## monoclinic Mg2S3SeZn2 in Pm
HSE06@PBE results
theoretical lowest direct bandgap: 2.949 eV

## I4In2NbP4Ta, 2D sheet
r2SCAN results
theoretical lowest direct bandgap: 0.517 eV